When a neutral H interstitial in Ru in R-3m (36-atom cell) is calculated with PBEsol, the density of states within about 0.4 eV of the Fermi level is 0.854 states/eV per atom.
When the (100) surface of Ag2GeS2Se in Cmc21 (17.7 Å film) is calculated with PBEsol, the electron affinity is 4.59 eV.